Computed values

We ran r2SCAN+rVV10 on the band of the antisymmetric deformation of CH3 bonded to Ga (4 modes per cell) at the reacting site after the step GaMe3 → GaMe2* + Me* on adsorbate-free Ru(0001) (supercell cross-section 1.0 nm²) (remark: such values missed their lab check in r2SCAN+rVV10; the product may have lower forms) and found that its harmonic wavenumber of the band's lowest mode is 1405 cm-1 and its harmonic wavenumber of the band's highest mode is 1440 cm-1.
We ran r2SCAN+rVV10 on the band of the bend of OH bonded to Si (mixed with the Si-O stretch of OH bonded to Si; motion of the slab's own bonds; the 3rd highest in wavenumber of 3 such; 3 modes per cell) on a-SiO2 surface at a coverage of 4.1 OH/nm² (supercell cross-section 1.5 nm²) (remark: such values missed their lab check in r2SCAN+rVV10; one small patch, and a learned potential made the glass; less sure, as it couples to atoms that were held) and found that its harmonic wavenumber of the band's lowest mode is 838 cm-1, its harmonic wavenumber of the band's highest mode is 894 cm-1, its harmonic wavenumber (as seen by a field normal to the surface) is 871 cm-1 and its harmonic wavenumber (as seen by a field parallel to the surface) is 854 cm-1.
We ran r2SCAN+rVV10 on the band of the antisymmetric Ti-O stretch of OH bonded to three Ti (mixed with the antisymmetric Ti-O stretch of O bonded to Mo and three Ti; 5 modes per cell) at the reacting site after the step O-H* + MoO2Cl2 → O-MoO2Cl* + HCl on TiN(111) terminated by a full O layer in the next N positions, with H bound to one O in three (supercell cross-section 0.9 nm²) (remark: such values missed their lab check in r2SCAN+rVV10; an idealized termination; the product may have lower forms; less sure, as it couples to atoms that were held) and found that its harmonic wavenumber of the band's lowest mode is 350 cm-1 and its harmonic wavenumber of the band's highest mode is 373 cm-1.
We ran r2SCAN+rVV10 on the band of the rock of CH3 bonded to Si (the highest in wavenumber of 3 such; 3 modes per cell) at the reacting site after the step SiMe3(NMe2) → SiMe3* + NMe2* on adsorbate-free Ag(111) (supercell cross-section 1.2 nm²) (remark: such values missed their lab check in r2SCAN+rVV10; the product may have lower forms) and found that its harmonic wavenumber of the band's lowest mode is 829 cm-1 and its harmonic wavenumber of the band's highest mode is 851 cm-1.